GGA-PBEsol predicts that a Cu_Au center in InAuNi2 (P4/mmm, no. 123) (on 1 of 8 sublattice sites) (remark: doubtful: the average over energy may be far from the value at the Fermi level itself, and can even change the other way) has an electronic density of states near the Fermi level (within about 0.4 eV) of 0.562 states/eV per atom.
MACE-MPA-0+D3(BJ) (machine-learned potential) gives AlIn2Si3C3N3 (P31m) a Voigt–Reuss–Hill shear modulus of 96.44 GPa, a Young's modulus E in the Hill approximation of 245.6 GPa, a highest zone-center phonon frequency of the computed cell of 750.3 cm-1, an energy of mixing ΔE_mix (reference states: AlSiCN and InSiCN, both in space group P3m1) of -6.010 meV atom⁻¹, a ν_VRH of 0.273 and a Vickers hardness H_V from an empirical formula of 14.56 GPa.
SCAN+rVV10 gives the (110) surface of Ta3W2Mo (P4/mmm) (9.1 Å film) an electronic density of states near the Fermi level (within about 0.2 eV) of 0.840 states/eV per atom.
r2SCAN+rVV10 predicts that Zn5Cd3S2Se4Te2 (Cm) (remark: doubtful: it includes the strain energy of another functional's geometry) has an energy of mixing ΔE_mix (reference states: Cd4SSe2Te and Zn4SSe2Te, both in space group Amm2) of 19.04 meV atom⁻¹.
GGA-PBEsol gives BiAgMg (P4/nmm, no. 129) (remark: without LO-TO splitting) an ω_max(Γ) of 186 cm-1.
GGA-PBEsol gives a Ge_Ga center in a sheet of GaBNP (on 1 of 8 sublattice sites) a work function φ of 3.64 eV.
LDA predicts that SnGeSeTe (010) (Cc, no. 9) (8.4 Å thin film) has a CBM depth below vacuum of 4.26 eV.
MACE-MPA-0 (machine-learned potential) predicts that a Cl_Se center (site 2 of 4) in SnZrHf2Se8 (P2/m, no. 10) (on 1 of 16 sublattice sites) (remark: doubtful: it includes the strain energy of another functional's geometry) has a substitution energy of -1.35 eV.